[HSE06 ΔSCF on r2SCAN+rVV10 geometries] clean (0001) surface of β-Si3N4, surface Si atom (bonded to 3 N, and to C of the adsorbate; 0.2 Å below the adsorbate-free surface's top heavy atom; one of 3 alike) beside reacted SiMe4 (split into C4H9Si (on Si) and 3 × H (on N)), adsorbate coverage of 0.67 per nm² (remark: its lab check passed, but had no case like this; the surface is metastable, as it has a lower form; other products may be lower): EB(Si 2p3/2) (adsorbate-free surface E_vac = 0, calibrated to one experimental line) = 107.08 eV, Si 2p3/2 binding energy shift relative to the substrate peak = 0.27 eV
[PBEsol ΔSCF on r2SCAN+rVV10 geometries] p(2×2) asymmetric-dimer phase of clean Si0.5Ge0.5(100), surface Si atom (bonded to 2 Si and Ge, and to O of the adsorbate; 0.7 Å below the adsorbate-free surface's top heavy atom) beside intact adsorbed H2O2, adsorbate coverage of 0.82 per nm² (remark: one random arrangement of the alloy; at best metastable, as a reacted form is lower): EB(Si 2p3/2) (adsorbate-free surface E_vac = 0, calibrated to one experimental line) = 105.02 eV, Si 2p3/2 binding energy shift relative to the substrate peak = 0.73 eV